Calculated properties

| Formula | Case | Functional | Result |
|---|---|---|---|
| gaseous [InCl2(OAc)]2 | - | PBE0-D3(BJ) | r_min(In–Cl), centre to ligand 2.302 Å; longest In–Cl distance from central atom to ligand 2.313 Å; r_min(In–O), centre to ligand 2.090 Å; longest In–O distance from central atom to ligand 2.309 Å; q_IAO of the central In 1.13 e; Q_Bader of the central In 1.80 e |
| gaseous InCl2(NEt2) | name: dichloro(diethylamido)indium | ωB97X-D3(BJ) | minimum center–ligand bond length r(In–Cl) 2.299 Å; maximum In–Cl distance (central atom to ligand) 2.314 Å; indium–nitrogen distance 1.983 Å; Cl-In-Cl bond angle 113 °; smallest Cl–In–N bond angle 115 °; largest Cl–In–N bond angle 132 ° |